O on N's site with added H near the interface of Al2O3 on Al0.25Ga0.75N(0001), 3.6 Å into the Al0.25Ga0.75N from interface 1, the Ga face, (0001), of Al0.25Ga0.75N against Al2O3
functional: HSE06
remark: one site in one model; the passivant doesn't stay bonded at the defect; this method missed its lab check
isotropic 1H hyperfine splitting constant of the atom bearing the most spin density, in the +1 charge state: 1128.0 MHz